First-principles data

the Ag1 Ba1 Mg2 Zn1 (100) surface in I4mm (4.6 Å thin film) was studied in r²SCAN+SOC, where its workfunction equals 2.76 eV. Within hybrid DFT (HSE06), the Al3 Rh2 (0001) surface in P-3m1 (10.2 Å thin film) is found to have a workfunction of 4.49 eV. The (110) surface of RhBi4 in P4/nbm (13.3 Å film) was studied in r²SCAN+SOC, where its workfunction equals 3.91 eV. Within optB86b-vdW, the hcp Ca (0001) surface in P63/mmc (12.8 Å thin film) is found to have a workfunction of 3.22 eV. Experimentally, Ca (Fm-3m) has a work function of 2.75 eV. Within DFT-PBEsol, the (111) surface of Hf6Al2N in Fm-3m (15.0 Å film) is found to have a workfunction of 4.28 eV. Within DFT (r2SCAN), a (100) film of V2WSi2 (about 10 Å thick (on the ordered crystal's own axes), with Nb for the outermost V) is found to have a workfunction of 4.24 eV. Within DFT-PBEsol, the Pt7 Sb2 Sn1 (100) surface in I4/mmm (4.0 Å thin film) is found to have a workfunction of 5.11 eV. Within hybrid DFT (HSE06), the In2 Nb1 Se6 Ta2 (10-11) surface in R32 (5.1 Å thin film) is found to have a workfunction of 4.47 eV. the Al2 Au1 Ga1 La1 (100) surface in Imm2 (4.3 Å thin film) was studied in DFT (r2SCAN), where its workfunction equals 4.14 eV. the P1 Pd2 (111) surface in Fm-3m (19.6 Å thin film) was studied in BEEF-vdW, where its workfunction equals 4.64 eV. Within DFT (LDA), the N1 Ti1 Zr1 (100) surface in Pmn21 (4.7 Å thin film) is found to have a workfunction of 3.01 eV. Within DFT-PBEsol, the Pd3 W1 (100) surface in Pmmn (4.5 Å thin film) is found to have a workfunction of 5.20 eV.